Compound & Case & Theory & In-Sb Wiberg bond order (bond to the leaving group) & Central In atomic charge (IAO) [e] & Leaving-antimony IAO charge [e] & new-bond In–Cl Wiberg index \\
\hline
first reaction intermediate formed when HCl breaks the In-Sb bond of In(OH)$_2$(H$_2$O)-SbH$_2$ (a model cluster for InSb) in water & 3 further explicit waters, etchant at 1 mol/L, its parts already together, a path on which the metal first binds the new group; at this point: with the bond whole and a new group other than water on the metal & ωB97M-V/SMD//B3LYP-D4 & 1 & 1.08 & 0.14 & 0.66 \\